DFT results

Q: What does PET-OMAD-S+D3(BJ) (machine-learned potential) give for protoenstatite (magnesium metasilicate) ((001) plane strained biaxially by +2.4%, remaining dimensions unchanged)?
A: The E_strain is 10.07 meV atom⁻¹ and the average in-plane stress (σ_xx + σ_yy)/2 (tensile > 0) is 5.912 GPa.

Task: estimate the GFN1-xTB (tight binding) result for titanium(IV) oxide (TiO2) [#152] (-1% isotropic strain within the (0001) plane).
Answer: E_strain 0.636 meV atom⁻¹ and average in-plane stress (σ_xx + σ_yy)/2 (tensile > 0) -0.595 GPa

Q: What does PET-OMAD-S (machine-learned potential) give for a 2D sheet of tungsten(IV) selenide (WSe2) (in-plane uniaxial ε = +6%, ⊥ shortest lattice translation, other dimensions kept constant)?
A: The E_strain is 39.17 meV atom⁻¹ and the uniaxial stress (tension positive) is 6.081 N/m.

Task: estimate the PET-OMat-S (machine-learned potential) result for zinc-blende AlP [F-43m] (-1.6% biaxial strain in the (001) plane).
Answer: E_strain 4.432 meV atom⁻¹ and average in-plane stress (σ_xx + σ_yy)/2 (tensile > 0) -2.119 GPa

Task: estimate the PET-MAD-S 1.6 (machine-learned potential) result for lutetium nickel silicide (LuNi2Si2) [#139] (-3% isotropic strain within the (001) plane).
Answer: E_strain 16.48 meV atom⁻¹ and average in-plane stress (σ_xx + σ_yy)/2 (tensile > 0) -6.374 GPa

Task: estimate the Tersoff (force field) result for Si11C [#6] ((001) plane strained biaxially by +1%, remaining dimensions unchanged).
Answer: E_strain 2.750 meV atom⁻¹ and average in-plane stress (σ_xx + σ_yy)/2 (tensile > 0) 2.459 GPa

Q: What does DFT (PBE) give for spinel tritin tetranitride (+5.4% [110]/[001] shear strain)?
A: The E_strain is 15.44 meV atom⁻¹ and the σ_shear is 6.660 GPa.

Task: estimate the TPSS result for a sheet of AuBr (+6% uniaxial strain in its plane, at right angles to a shortest lattice vector).
Answer: E_strain 3.060 meV atom⁻¹ and uniaxial stress (tension positive) 0.384 N/m

Q: What does DFT-LDA give for titanium vanadium silicide (TiV4Si3) [#140] (+1.2% isotropic strain within the (001) plane)?
A: The E_strain is 4.925 meV atom⁻¹ and the average in-plane stress (σ_xx + σ_yy)/2 (tensile > 0) is 5.248 GPa.

Q: What does DFT-LDA give for GeSi5N8 [#6] (+1.6% isotropic strain within the (010) plane)?
A: The E_strain is 8.867 meV atom⁻¹ and the average in-plane stress (σ_xx + σ_yy)/2 (tensile > 0) is 8.411 GPa.

Q: What does DFT (PBEsol) give for a 2D sheet of bismuth thiobromide (BiSBr) (biaxially strained in plane by -1.5%)?
A: The E_strain is 3.678 meV atom⁻¹ and the mean normal membrane stress (tension positive) is -0.962 N/m.

Q: What does non-SCC DFTB (tight binding) give for carborundum (SiC) [#194] (+1% [11-20] uniaxial strain)?
A: The E_strain is 1.445 meV atom⁻¹ and the uniaxial tensile stress (negative in compression) is 3.949 GPa.